According to HSE06+D3, Ba₃PbO₄ (Amm2) has a m_e* of 0.89 m₀.